compound  space group  method  result
Sc2MgRh5Si2  No. 127  r²SCAN  mean Sc Bader volume 10.6 Å^3; mean Mg Bader volume 5.5 Å^3; mean Rh Bader volume 21.3 Å^3; mean Si Bader volume 9.9 Å^3
Co4Si  No. 2  r²SCAN  mean Co Bader volume 10.4 Å^3; mean Si Bader volume 11.5 Å^3
Cs2CoPd3F12  No. 2  r2SCAN+U  mean Cs Bader volume 39.4 Å^3; mean Co Bader volume 8.9 Å^3; mean Pd Bader volume 13.2 Å^3; mean F Bader volume 14.8 Å^3
Ba2MgAg7  No. 115  r²SCAN  mean Ba Bader volume 28.3 Å^3; mean Mg Bader volume 10.1 Å^3; mean Ag Bader volume 26.5 Å^3
HfCo2Zn  Fm-3m  r²SCAN  mean Hf Bader volume 12.9 Å^3; mean Co Bader volume 14.3 Å^3; mean Zn Bader volume 12.7 Å^3
NbPd2  I4/mmm  r²SCAN  mean Nb Bader volume 13.1 Å^3; mean Pd Bader volume 17.3 Å^3
Mg5Ag2In4  Pbam  r²SCAN  mean Mg Bader volume 7.3 Å^3; mean Ag Bader volume 30.3 Å^3; mean In Bader volume 34.2 Å^3
Mg2HgZn2Se5  No. 119  r2SCAN+rVV10  mean Mg Bader volume 6.7 Å^3; mean Hg Bader volume 26.3 Å^3; mean Zn Bader volume 14.9 Å^3; mean Se Bader volume 36.2 Å^3
Ba2TeS  No. 160  r2SCAN+rVV10  mean Ba Bader volume 29.5 Å^3; mean Te Bader volume 52.3 Å^3; mean S Bader volume 39.0 Å^3
BaMgSb2  No. 129  r2SCAN+rVV10  mean Ba Bader volume 29.1 Å^3; mean Mg Bader volume 7.2 Å^3; mean Sb Bader volume 45.9 Å^3
Cu2Cl3  No. 9  r2SCAN+U  mean Cu Bader volume 13.8 Å^3; mean Cl Bader volume 27.1 Å^3
Cu3Mo2O9  Pnma  r2SCAN+U  mean Cu Bader volume 9.9 Å^3; mean Mo Bader volume 11.2 Å^3; mean O Bader volume 15.6 Å^3